DFT results

| Compound | Method | Et − Ev of the first level [eV] | Conduction band edge minus last level energy [eV] | log10(J_dark) [A/cm²] |
|---|---|---|---|---|
| Te–Ga in 4 µm of silicon, doped to 6e14 cm⁻³ | VASP (PBE, full mesh) | 0.878 | 0.276 | -20.1 |